- LaPt2Ag3 (space group P6/mmm): HSE06 hybrid DFT calculated band-gap energy 0.00 eV
- Mn2RuSi (space group F-43m): DFT-LDA (remark: doubtful) net magnetic moment μ 0.50 Bohr magnetons per atom